Calculated properties

Compound & Symmetry & System & Method & Result \\
\hline
CsYMnBr6 & P312 & - & HISS & largest spin moment on one atom 4.713 μB \\
Pd6Au5In & Immm & - & r2SCAN & formation energy -0.25 eV/atom \\
YScRhPt & P4mm & - & PET-OMAD-S (machine-learned potential) & elastic constant C44 44.90 GPa; Poisson's ratio (Hill average) 0.358; longitudinal speed of sound in a polycrystal 4.236 km/s; transverse speed of sound in a polycrystal 1.993 km/s; elastic Debye temperature 253.6 K \\
Ti4SnBiN2 & #187 & Sb substitutional on Bi, on 1 of 4 sublattice sites & PBEsol & substitution energy -0.67 eV \\